Computed values

HSE06 gives O vacancy with 2 added H atoms near the amorphous Al<sub>2</sub>O<sub>3</sub>/amorphous InGaZnO<sub>4</sub> interface (6.6 Å into the amorphous InGaZnO4 from interface 2) (remark: one site in one model; the passivant doesn't stay bonded at the defect) an integrated spin density in charge state +3 of 1 μB and a largest local magnetic moment by Hirshfeld analysis, on In, charge state +3 of 0.29 μB.
HSE06 predicts that vanadium substituting for W next to a vacancy of Se in an isolated, free-standing 2H-WSe<sub>2</sub> monolayer (remark: such sites, shapes and spins missed their lab check) has a net spin magnetic moment (q = -1) of 0.0 μB, a d(V–Se) to the nearest neighbour at q = -1 of 2.43 Å, a net Bader charge of V in the -1 charge state of 1.23 e, a net spin magnetic moment (q = -2) of 1 μB, a d(V–Se) to the nearest neighbour at q = -2 of 2.46 Å and a net Bader charge of V in the -2 charge state of 1.25 e.
HSE06 predicts that a Si dangling bond (backed by three C) with P in place of the Si near the interface of SiO2 on the polar faces of 4H-SiC (model 3) (0.7 Å into the 4H-SiC from interface 1, the Si face, (0001), of 4H-SiC against SiO2) (remark: one site in one model) has an integrated spin density in charge state +1 of 1 μB, a nearest-neighbor distance of the P atom, to C, charge state +1 of 1.803 Å, a partial charge of the phosphorus atom from intrinsic atomic orbitals, charge state +1 of 0.96 e and a largest local magnetic moment by Hirshfeld analysis, on P, charge state +1 of 0.53 μB.
HSE06 predicts that oxygen vacancy near the a-HfO<sub>2</sub>/a-InGa<sub>3</sub>Zn<sub>2</sub>O<sub>8</sub> interface (4.2 Å into the amorphous HfO2 from interface 2, at a site bonded to 3 Hf) (remark: one site in one model) has an integrated spin density in charge state +2 of 0.00 μB and a minimum Hf–Hf distance across the vacancy (q = +2) of 3.49 Å.
HSE06 predicts that a Si dangling bond (backed by three Si) near the interface of SiO2 on Si(001) under 1.5% biaxial compression (0.9 Å into the Si from interface 2) (remark: one site in one model) has an integrated spin density in charge state -1 of 0.00 μB, a nearest-neighbour distance of the Si atom (Si–Si), q = -1 of 2.362 Å and a partial charge of the silicon atom from intrinsic atomic orbitals, charge state -1 of -0.29 e.
HSE06 gives a Si dangling bond (backed by one Ge, one O and one Si) with As in place of the Si near the interface of HfO2/SiO2 on Si0.75Ge0.25(001) strained to Si (0.6 Å into the Si0.75Ge0.25 from interface 1, the upper (001) face of Si0.75Ge0.25 against SiO2) (remark: one site in one model) an integrated spin density in charge state -2 of 0.00 μB, a nearest-neighbor distance of the As atom, to Si, charge state -2 of 2.31 Å and a partial charge of the arsenic atom from intrinsic atomic orbitals, charge state -2 of -0.39 e.
HSE06 predicts that a Si dangling bond (backed by two Si and one Ge) near the interface of SiO2 on Si0.75Ge0.25(110) strained to Si (0.9 Å into the Si0.75Ge0.25 from interface 2) (remark: one site in one model) has an integrated spin density in charge state +1 of 0.00 μB, a nearest-neighbour distance of the Si atom (Si–Si), q = +1 of 2.322 Å and a partial charge of the silicon atom from intrinsic atomic orbitals, charge state +1 of 0.14 e.
HSE06 gives the W adatom defect in free-standing monolayer MoS<sub>2</sub> (2H phase) (remark: the same atoms are lower as another defect; the spin is unsure; such sites, shapes and spins missed their lab check) a net spin magnetic moment (q = +1) of 1 μB.
HSE06 predicts that an O vacancy in the near-interface region of crystalline monoclinic HfO<sub>2</sub>(001) on amorphous SiO<sub>2</sub> (3.4 Å into the amorphous SiO2 from interface 1, at a site bonded to 2 Si) (remark: one site in one model) has an integrated spin density in charge state -2 of 0.00 μB and a minimum Si–Si distance across the vacancy (q = -2) of 6.57 Å.
HSE06 gives H interstitial near the amorphous SiO<sub>2</sub>/amorphous InGaZnO<sub>4</sub> interface (6.0 Å into the amorphous SiO2 from interface 2, bonded to 1 O at charge +1, bonded to 1 Si at charge -1) (remark: one site in one model; its depth differs with its charge) an integrated spin density in charge state -1 of 0.00 μB, a nearest-neighbor distance of the H atom, to Si, charge state -1 of 1.483 Å and a partial charge of the hydrogen atom from intrinsic atomic orbitals, charge state -1 of -0.23 e.
HSE06 predicts that interstitial H near Si<sub>3</sub>N<sub>4</sub> on polar GaN faces (1.8 Å into the amorphous Si3N4 from interface 2, the N face, (000-1), of GaN against Si3N4, bonded to 1 N at charge +1, bonded to 1 Si at charge -1) (remark: one site in one model; its depth differs with its charge) has an integrated spin density in charge state -1 of 0.00 μB, a nearest-neighbor distance of the H atom, to Si, charge state -1 of 1.437 Å and a partial charge of the hydrogen atom from intrinsic atomic orbitals, charge state -1 of -0.17 e.
HSE06 gives H interstitial near the amorphous Al<sub>2</sub>O<sub>3</sub>/amorphous InGaZn<sub>4</sub>O<sub>7</sub> interface (1.2 Å into the amorphous InGaZn4O7 from interface 1, bonded to 1 O at charge +1, bonded to 1 In at charge -1) (remark: one site in one model; its depth differs with its charge) an integrated spin density in charge state +1 of 0.00 μB, a nearest-neighbor distance of the H atom, to O, charge state +1 of 0.971 Å and a partial charge of the hydrogen atom from intrinsic atomic orbitals, charge state +1 of 0.38 e.
HSE06 gives a dangling bond on twofold Si-coordinated N with H added near the Si<sub>2</sub>N<sub>2</sub>O/Si(001) interface (0.4 Å into the amorphous Si2N2O from interface 1) (remark: one site in one model) an integrated spin density in charge state +1 of 1 μB and a largest local magnetic moment by Hirshfeld analysis, on Si, charge state +1 of 0.22 μB.
HSE06 gives defect complex of an oxygen vacancy and an added sulfur atom near the a-HfO<sub>2</sub>/a-In<sub>2</sub>O<sub>3</sub> heterointerface (1.0 Å into the amorphous HfO2 from interface 1) (remark: one site in one model) an integrated spin density in charge state +4 of 0.00 μB, a nearest-neighbor distance of the S atom, to O, charge state +4 of 1.539 Å and a partial charge of the sulfur atom from intrinsic atomic orbitals, charge state +4 of 0.98 e.
HSE06 gives oxygen vacancy near the a-Al<sub>2</sub>O<sub>3</sub>/a-InGa<sub>3</sub>Zn<sub>2</sub>O<sub>8</sub> interface (1.9 Å into the amorphous Al2O3 from interface 1, at a site bonded to 2 Al + 1 Ga) (remark: one site in one model) an integrated spin density in charge state +1 of 1 μB, a minimum Al–Al distance across the vacancy (q = +1) of 3.15 Å and a largest local magnetic moment by Hirshfeld analysis, on Ga, charge state +1 of 0.42 μB.
HSE06 gives P substituting for S in free-standing monolayer 2H-WS<sub>2</sub> (remark: such sites, shapes and spins missed their lab check) a net spin magnetic moment (q = +1) of 0.0 μB, a d(P–W) to the nearest neighbour at q = +1 of 2.41 Å, a net Bader charge of P in the +1 charge state of -0.50 e, a net spin magnetic moment (q = 0) of 1 μB, a d(P–W) to the nearest neighbour at q = 0 of 2.38 Å and a net Bader charge of P in the 0 charge state of -0.50 e.